r2SCAN+U gives Na$_{2}$NiO$_{2}$ in Cmc2$_{1}$, orthorhombic (evaluated at temperature T = 600 K) a lattice thermal conductivity (κ$_{l}$) along [100] of 9.9 W/(m K), a lattice thermal conductivity along [010] of 2.2 W/(m K) and a κ$_{ph}$ ∥ c of 1.8 W/(m K). r²SCAN gives alpha-P$_{3}$N$_{5}$ in C2/c, monoclinic (evaluated at temperature T = 600 K) a lattice thermal conductivity (κ$_{l}$) along [100] of 6.5 W/(m K), a lattice thermal conductivity along [010] of 3.8 W/(m K) and a κ$_{ph}$ ∥ c of 5.7 W/(m K). r²SCAN predicts that Sr3Pd2O6 in C2/c (at 300 K) has a lattice thermal conductivity (k$_{L}$) of 5.0 W/(m K), a κ$_{L}$ (isotopically pure) of 5.0 W/(m K), a κ$_{lat}$ (grain size 100 nm) of 3.6 W/(m K), a lattice thermal diffusivity of 2.1 mm²/s, a C$_{V}$ of 2.41 MJ/(m³ K) and a heat-capacity-weighted relative anharmonic linewidth (% of phonon frequency) of 1.5. r2SCAN+rVV10 gives SrLa$_{2}$Se$_{4}$ in Fd-3m, cubic (evaluated at temperature T = 300 K) a lattice thermal conductivity (k$_{L}$) of 2.2 W/(m K), a κ$_{L}$ (isotopically pure) of 2.2 W/(m K), a κ$_{lat}$ (grain size 100 nm) of 1.6 W/(m K), a lattice thermal diffusivity of 1.9 mm²/s, a C$_{V}$ of 1.13 MJ/(m³ K) and a heat-capacity-weighted relative anharmonic linewidth (% of phonon frequency) of 1.6.